KI2Br6 (space group C2/c, #15) by r2SCAN+rVV10 → states at Fermi level with spin-orbit coupling 0.29 per eV per atom
EuPt4B (space group P6/mmm, #191) by r2SCAN meta-GGA → states at Fermi level with spin-orbit coupling 0.98 per eV per atom